| crystal | system | theory | remark | decadic logarithm of the rate coefficient in s⁻¹ for reaction out of the adsorbed state at 400 °C |
|---|---|---|---|---|
| a-SiO2 (4.1 OH/nm²) | reaction O-H* + MoOCl4 → O-MoOCl3* + HCl at a full inhibitor layer of butylphosphonic acid (bound by BuPO3H2 + OH* → PC4H10O3* + H2O; 3.4 per nm²), less one molecule per cell,, 1.45 nm² cell, gas at 10 Pa | transition-state theory on rev-vdW-DF2//r2SCAN+rVV10 | not checked against measurements; one patch of a glass that a learned potential made; the slab has a lower form; with estimated vibrations | -3.5 |